Simulation summary

When MnPtRhTa in I-4m2 is calculated with DFT-PBEsol, the incompressibility is 236 GPa.